Formula  Case  Method  Remark  Result
aqueous cleavage of the Si-O bond of SiF-O at a corner of the cube Si8O12, whose other corners bear H (a cluster model of SiO2) by H3PO4  3 extra explicit H2O, [etchant] = 1 M, associative pathway  ωB97M-V/SMD//B3LYP-D4  this method missed its lab check; the change with temperature is unreliable  free energy of activation ΔG_act (80 °C, max. rise from reactants or any prior minimum) 88.1 kJ/mol; decadic logarithm of the Eyring–Polanyi rate per bond in s⁻¹ at 80 °C with etchant at 1 mol dm⁻³ -0.2; free energy of activation ΔG_act (160 °C, max. rise from reactants or any prior minimum) 106.4 kJ/mol; decadic logarithm of the Eyring–Polanyi rate per bond in s⁻¹ at 160 °C with etchant at 1 mol dm⁻³ 0.1
SiH3-SiH3 + F⁻ in water, Si-Si bond cleavage (cluster model of silicon)  6 extra explicit H2O, [etchant] = 1 M, associative pathway  ωB97M-V/SMD//B3LYP-D4  this method missed its lab check; the change with temperature is unreliable; rough, as its top isn't a saddle  free energy of activation ΔG_act (80 °C, max. rise from reactants or any prior minimum) 87.6 kJ/mol; decadic logarithm of the Eyring–Polanyi rate per bond in s⁻¹ at 80 °C with etchant at 1 mol dm⁻³ -0.1
breaking of the silicon-silicon bond in Si(SiH3)(OH)2-SiH3 (a molecular model of silicon) by the HF2⁻ ion in water  2 extra explicit H2O, [etchant] = 1 M, associative pathway  ωB97M-V/SMD//B3LYP-D4  this method missed its lab check; the change with temperature is unreliable  free energy of activation ΔG_act (80 °C, max. rise from reactants or any prior minimum) 61.3 kJ/mol; decadic logarithm of the Eyring–Polanyi rate per bond in s⁻¹ at 80 °C with etchant at 1 mol dm⁻³ 3.8
hydrolytic cleavage of the silicon–oxygen bond of the SiO2 model compound Si(OH)2F-OSiH3 by H2O in an aqueous medium  no added explicit water, 1 mol L⁻¹ etchant, associative reaction path  ωB97M-V/SMD//B3LYP-D4  this method missed its lab check; the change with temperature is unreliable  free energy of activation ΔG_act (80 °C, max. rise from reactants or any prior minimum) 131.9 kJ/mol; common logarithm of the transition-state theory (TST) rate per bond per second in pure water at 80 °C -6.6; free energy of activation ΔG_act (160 °C, max. rise from reactants or any prior minimum) 140.7 kJ/mol; common logarithm of the transition-state theory (TST) rate per bond per second in pure water at 160 °C -4.0